First-principles data

| formula | symmetry | theory | result |
|---|---|---|---|
| Ca2IrPd3Sn4 | P-4m2, tetragonal | r²SCAN | mean Bader charge (Ca) 1.45 e; mean Bader charge (Ir) -1.10 e; mean Bader charge (Pd) -0.91 e; mean Bader charge (Sn) 0.23 e |
| Na2ZrBr6 | P-31m, trigonal | r2SCAN + spin-orbit coupling | valence spin splitting 0.00 meV; valence spin splitting coefficient α 0.00 eV Å; conduction spin splitting 0.00 meV; conduction spin splitting coefficient α 0.00 eV Å |
| V4SbTe8 | F-43m | r2SCAN+rVV10 | states at the Fermi level 0.73 per eV per atom |
| K5In3F14 | P4/mnc | r²SCAN | electrons per atom (filled shells, F 2p) 5.7; band centre from the valence band top (filled shells, F 2p) -1.02 eV |
| YTa3Se6 | P6322 | r²SCAN | r2SCAN gap without the coupling 0.55 eV |
| Pt2Te | P63/mmc | r²SCAN | colour CIELAB (L*) 83; colour CIELAB (a*) 2; colour CIELAB (b*) 7; colour CIELAB (C*) 7 |
| Sn2GeS4 | Cm, monoclinic | r2SCAN + spin-orbit coupling | valence spin splitting 1 meV; valence spin splitting coefficient α 0.12 eV Å; conduction spin splitting 73 meV; conduction spin splitting coefficient α 0.44 eV Å |
| SrCeAs2 | P63/mmc, hexagonal | r2SCAN+rVV10 | volume 28 Å³/atom |
| Y2Co2Si2C | C2/m, monoclinic | r²SCAN | states at the Fermi level 0.50 per eV per atom |
| Zr4Ta2Al3C3 | C2/c | r²SCAN | nearest neighbours (Ta–C) 2.17 Å; nearest neighbours (Zr–C) 2.30 Å; nearest neighbours (Al–Al) 2.83 Å |
| Sr2Pt4As2P | I-4m2, tetragonal | r²SCAN | electrons per atom (filled shells, P 3p) 3.9; band centre from the Fermi level (filled shells, P 3p) -4.23 eV |
| Sc2Rh3Si | P63/mmc, hexagonal | r²SCAN | unscreened plasma energy of free electrons 3.28 eV; least unscreened plasma energy over polarisations 2.41 eV; lowest plasmon 11.53 eV; sunlight absorbed by an opaque piece 40 %; daylight through a 10 nm film 16 %; width of hyperbolic range 0.00 eV |
| Ti3CuN | Cmcm | r²SCAN | states at the Fermi level per eV per atom of its element (Ti 3d) 1.01; states at the Fermi level per eV per atom of its element (Cu 3d) 0.21; states at the Fermi level per eV per atom of its element (N 2p) 0.038 |
| Ti8Al2C3N3 | P-3m1, trigonal | r²SCAN | states at the Fermi level 0.38 per eV per atom |
| CuAu3Zn2 | Cmmm, orthorhombic | r²SCAN | elastic constant (C11) 203 GPa; elastic constant (C12) 84.1 GPa; elastic constant (C13) 144 GPa; elastic constant (C22) 203 GPa; elastic constant (C23) 142 GPa; elastic constant (C33) 145 GPa |
| Tb4N2Se3 | C2/m | r²SCAN | mean Bader basin volume (Tb) 16.8 Å³; mean Bader basin volume (N) 18.4 Å³; mean Bader basin volume (Se) 34.7 Å³ |